Computed values

With LAK on r2SCAN geometries, we obtain for an O atom (bonded to 2 Ga and 2 Zn; 2.38 Å from the defect) at an O vacancy holding two H (charge 0; as two H on metals; the missing O was bonded to 2 In and 2 Zn; nearest metals Zn at 1.8 Å, Zn at 2.0 Å, In at 2.2 Å, Ga at 3.4 Å and Ga at 3.5 Å) in a-InGaZnO4 cooled at a rate of 270 × 10¹² K/s (remark: such values missed their lab check; a learned potential made the glass; includes a lasting rearrangement of the glass) a C_Q(¹⁷O) of 3.77 MHz.